First-principles data

When O-atom loss on electron ionization of gaseous SbO2F (products: SbOF⁺ + O + 2 e⁻) is calculated with ωB97M-V//ωB97X-D3(BJ) (remark: not checked against measurements; unsure, as CCSD(T) disagrees), the minimum energy thermochemically required for the reaction at 0 K is 12.19 eV.

We ran B2GP-PLYP-D3(BJ)//ωB97X-D3(BJ) on the gas-phase dissociative ionization e⁻ + SnMe3(OCH2CF3) → SnMe2(OCH2CF3)⁺ + CH3 + 2 e⁻ (remark: not checked against measurements) and found that its minimum energy thermochemically required for the reaction at 0 K is 9.43 eV.

We ran ωB97M-V//ωB97X-D3(BJ) on the gas-phase dissociative ionization e⁻ + B(OH2) → B⁺ + H2O + 2 e⁻ (remark: not checked against measurements; the neutral has a lower form) and found that its minimum energy thermochemically required for the reaction at 0 K is 8.48 eV.

We ran B2GP-PLYP-D3(BJ)//ωB97X-D3(BJ) on the gas-phase dissociative ionization e⁻ + MoF5(SMe) → MoF4(SMe) + F⁺ + 2 e⁻ (remark: not checked against measurements) and found that its minimum energy thermochemically required for the reaction at 0 K is 20.59 eV.

When the gas-phase dissociative electron attachment e⁻ + GaH2(OMe) → GaH2⁻ + OCH3 is calculated with r2SCAN-D4//ωB97X-D3(BJ) (remark: not checked against measurements), the minimum energy thermochemically required for the reaction at 0 K is 2.69 eV.

When the gas-phase dissociative ionization e⁻ + MoCl2(NCMe)2 → MoCl2(NCMe)⁺ (rearranged) + MeCN + 2 e⁻ (NCMe: acetonitrile) is calculated with B2GP-PLYP-D3(BJ)//ωB97X-D3(BJ) (remark: not checked against measurements), the minimum energy thermochemically required for the reaction at 0 K is 8.17 eV.

We ran CCSD(T)//ωB97X-D3(BJ) on gas-phase dissociative attachment (e + IrBr(CO)2 → CO + IrBr(CO)⁻) (remark: not checked against measurements) and found that its minimum energy thermochemically required for the reaction at 0 K is -0.86 eV.

We ran ωB97M-V//ωB97X-D3(BJ) on the gas-phase ion-pair formation e⁻ + Sn(OH)(acac) → Sn(acac)⁺ + OH⁻ + e⁻ (acac: acetylacetonato) (remark: not checked against measurements) and found that its minimum energy thermochemically required for the reaction at 0 K is 7.98 eV.

We ran r2SCAN-D4//ωB97X-D3(BJ) on the production of NH2⁻ plus InCl by dissociative attachment of a free electron to vapor-phase InCl(NH2) (remark: not checked against measurements) and found that its minimum energy thermochemically required for the reaction at 0 K is 0.44 eV.

We ran B2GP-PLYP-D3(BJ)//ωB97X-D3(BJ) on the gas-phase dissociative ionization e⁻ + GeCl3(OiPr) → GeCl2(OiPr) + Cl⁺ + 2 e⁻ (remark: not checked against measurements) and found that its minimum energy thermochemically required for the reaction at 0 K is 16.74 eV.

When dissociative electron attachment to gas-phase MoCl4(NH2) yielding Cl⁻ and MoCl3(NH2) is calculated with CCSD(T)//ωB97X-D3(BJ) (remark: not checked against measurements; some of this molecule's thresholds have a large triples correction), the minimum energy thermochemically required for the reaction at 0 K is -1.01 eV.

We ran ωB97M-V//ωB97X-D3(BJ) on the gas-phase ion-pair formation e⁻ + HN3 → N2H⁻ (as loosely held pieces) + N⁺ + e⁻ (parent molecule: hydrazoic acid) (remark: not checked against measurements) and found that its minimum energy thermochemically required for the reaction at 0 K is 17.79 eV.

When the gas-phase dissociative electron attachment e⁻ + NbCl4(SMe) → NbCl3(SMe) + Cl⁻ is calculated with ωB97M-V//ωB97X-D3(BJ) (remark: not checked against measurements), the minimum energy thermochemically required for the reaction at 0 K is -0.79 eV.

When dissociative electron ionisation of an isolated MoFCl4 molecule giving neutral MoFCl3, Cl⁺ and 2 outgoing electrons is calculated with B2GP-PLYP-D3(BJ)//ωB97X-D3(BJ) (remark: not checked against measurements), the minimum energy thermochemically required for the reaction at 0 K is 15.09 eV.

When dissociative ionization of gaseous MnH by electron impact to give Mn + H⁺ + 2 e⁻ is calculated with ωB97M-V//ωB97X-D3(BJ) (remark: not checked against measurements; a ground state's spin is unsure), the minimum energy thermochemically required for the reaction at 0 K is 14.90 eV.

We ran ωB97M-V//ωB97X-D3(BJ) on the gas-phase ion-pair formation e⁻ + InMe2(SiH3) → InMe2⁺ + SiH3⁻ + e⁻ (remark: not checked against measurements) and found that its minimum energy thermochemically required for the reaction at 0 K is 7.08 eV.

We ran ωB97M-V//ωB97X-D3(BJ) on the gas-phase dissociative electron attachment e⁻ + Si(vinyl)F3 → SiF3⁻ + C2H3 (remark: not checked against measurements) and found that its minimum energy thermochemically required for the reaction at 0 K is 2.15 eV.

When the gas-phase dissociative ionization e⁻ + VOBr → VBr + O⁺ + 2 e⁻ is calculated with ωB97M-V//ωB97X-D3(BJ) (remark: not checked against measurements), the minimum energy thermochemically required for the reaction at 0 K is 20.08 eV.

When the gas-phase dissociative ionization e⁻ + Mo(NtBu)H2 → MoH2⁺ (rearranged) + NtBu + 2 e⁻ is calculated with r2SCAN-D4//ωB97X-D3(BJ) (remark: not checked against measurements), the minimum energy thermochemically required for the reaction at 0 K is 11.63 eV.

When the production of OAc⁻ plus Pd(OAc) by dissociative attachment of a free electron to vapor-phase Pd(OAc)2 is calculated with r2SCAN-D4//ωB97X-D3(BJ) (remark: not checked against measurements), the minimum energy thermochemically required for the reaction at 0 K is 0.67 eV.

We ran ωB97M-V//ωB97X-D3(BJ) on the gas-phase dissociative electron attachment e⁻ + RuCl3Br → RuCl3⁻ + Br (remark: not checked against measurements; a ground state's spin is unsure) and found that its minimum energy thermochemically required for the reaction at 0 K is -2.04 eV.

When the gas-phase dissociative electron attachment e⁻ + AlCl2(Me-amd) → AlCl2 + Me-amd⁻ (Me-amd: N,N'-dimethylacetamidinato) is calculated with ωB97M-V//ωB97X-D3(BJ) (remark: not checked against measurements), the minimum energy thermochemically required for the reaction at 0 K is 3.69 eV.

When the dissociative attachment of a free electron to ZrOI (gas phase, products ZrO⁻ and I) is calculated with B2GP-PLYP-D3(BJ)//ωB97X-D3(BJ) (remark: not checked against measurements), the minimum energy thermochemically required for the reaction at 0 K is 2.44 eV.

When the ionizing electron–WO2(OH)2 collision producing WO2(OH) + OH⁺ + 2e in the gas phase is calculated with r2SCAN-D4//ωB97X-D3(BJ) (remark: not checked against measurements), the minimum energy thermochemically required for the reaction at 0 K is 18.14 eV.